Hf₂TiO [Cc]
functional: r²SCAN
bulk modulus K: 157 GPa

Sn3Si5 [Pmm2]
functional: r2SCAN0
calculated lowest direct bandgap: 1.123 eV

ZrCr₄Co [P4/mmm]
functional: SevenNet-l3i5 (machine-learned potential)
C44: 57.16 GPa
Poisson's ratio (Hill): 0.394
isotropic aggregate VP: 6.008 km s⁻¹
S-wave velocity of the polycrystalline material: 2.516 km s⁻¹
ΘD (elastic): 355.7 K

LuZnGe [P6₃/mmc]
functional: r²SCAN
remark: doubtful: it relaxed to a cell whose proportions differ from the given one's by over 8%
formation energy: -0.6 eV/atom

Ti₄P₅ [I4/m]
functional: GGA-PBEsol
mean atomic volume: 16 Å³/atom

Mg₄STe₃ [P3m1]
functional: GAM
frequency of the lowest Γ-point optical mode (negative values denote imaginary frequencies): 34.15 cm-1

AsS₂ [P6₃/mmc]
functional: PET-MAD-S 1.6 (machine-learned potential)
remark: doubtful: it includes the strain energy of another functional's geometry
total energy with respect to the P21 structure: 454.6 meV per atom

PdNb₂O₆ [C2/m], fixed CuNb₂O₆ cell
functional: HSE
remark: doubtful: a missing or small moment may come from starting with too little spin, or none
calculated electronic band gap: 1.9 eV

Mo8Sn [I4/mmm]
functional: GGA-PBEsol
density: 10.21 g/cm^3
average distance from each atom to its closest neighbor: 2.648 Å
unit cell dimension a: 8.065 Å
c-axis length: 4.431 Å
average of the 12 shortest interatomic distances from the Mo site: 2.842 Å

L10 FeNi [P4/mmm], +2.4% uniaxial deformation along [001]
functional: WC
calculated electronic band gap: 0.0 eV

Na₃Ca₃Sb₂Bi [P-62m]
functional: GGA-PBEsol
polycrystalline shear modulus in the Voigt-Reuss-Hill approximation: 22.95 GPa
VRH Young's modulus: 55.94 GPa
C11: 59.46 GPa
C12: 16.52 GPa
C13: 19.43 GPa

AgCu [P21/m]
functional: MACE-MPA-0 (machine-learned potential)
bulk modulus K: 99 GPa

HfSeTe [P3m1]
functional: LDA (VWN)
mean density of states in a window of roughly ±0.2 eV centred on EF: 0.206 states/eV per atom
average electron speed at the Fermi level: 3.514 10⁵ m/s

MnNiGe [P6₃/mmc]
functional: r2SCAN-L
mean density of states in a window of roughly ±0.2 eV centred on EF: 0.646 states/eV per atom
spin polarization ratio near the Fermi energy: -18.56 %
largest local magnetic moment (spin contribution): 2.943 μ_B

NbMo₃Se₇Te [P3m1], +2% (0001) biaxial strain
functional: r2SCAN+D3(BJ)
εzz (z normal to the (0001) plane): -0.784 %

SnSi3CGe3 [P3m1]
functional: GFN1-xTB (tight binding)
mean atomic volume: 21 Å³/atom